First-principles data

crystal  system  functional  remark  result
Si(100)-(2×1) slab fully H-capped at the dimers, one H per dimer atom  etch step (*Si)SiF3 + H2O(g) → *SiH + SiF3(OH)(g) (H2O breaking the last Si-Si back bond; once the site has reacted with 2 HF), 1.18 nm² cell  transition-state theory on ωB97M-V//r²SCAN+rVV10 with a CCSD(T) cluster correction  r2SCAN+rVV10 missed its lab check on barriers  log10 of the rate in s⁻¹ at which a free site reacts over the barrier with the gas at 1 Torr, 25 °C -21.5; log10 of the rate in s⁻¹ at which a free site reacts over the barrier with the gas at 1 Torr, 250 °C -11.3; log10 of the rate in s⁻¹ at which a free site reacts over the barrier with the gas at 1 Torr, 600 °C -5.8; log10 of the rate constant (s⁻¹) from the adsorbed state at 25 °C -15.7; log10 of the rate constant (s⁻¹) from the adsorbed state at 250 °C -4.1
a-SiO2 with a surface fluorine concentration of 4.1 at./nm²  etch step (*O)SiF3 + FNO(g) → *ONO + SiF4(g) (FNO breaking the last Si-O back bond; once the site has reacted with 1 HF), at the Si that starts bonded to F at 1.56, F at 1.57, F at 1.57 and O at 1.61 Å, whose 1.61 Å bond breaks, 1.45 nm² cell  transition-state theory on HSE06-D3(BJ)//r²SCAN+rVV10 with a CCSD(T) cluster correction  r2SCAN+rVV10 missed its lab check on barriers; a lower path may exist; one patch of a glass that a learned potential made; one site of one small amorphous model; the surface is metastable, as it has a lower form  log base 10 of the number of barrier crossings per second per open site from the gas at 25 °C and 1 Torr -5.9; log base 10 of the number of barrier crossings per second per open site from the gas at 250 °C and 1 Torr -3.1; log base 10 of the number of barrier crossings per second per open site from the gas at 600 °C and 1 Torr -1.5; log10 of the rate constant in s⁻¹ for reaction from the adsorbed state at 25 °C 2.0; log10 of the rate constant in s⁻¹ for reaction from the adsorbed state at 250 °C 5.5